At the DFT-HSE06 level, Bi substituting for Sn in HfPd9Sn2 (P4/mmm) (1 in 4) shows an average DOS within approximately ±0.4 eV of the Fermi level of 0.197 states/eV per atom.
At the r2SCAN+rVV10 level, the neutral Pt vacancy (VPt) in PtPdNi2 (Cm) (supercell of 36 atoms) shows an average DOS within approximately ±0.4 eV of the Fermi level of 0.943 states/eV per atom, an electron spin polarization in an energy window around E_F of -61.79 %, a total spin magnetic moment of the cell of 21.22 μB and a highest spin magnetic moment among all atomic sites of 1.038 μB.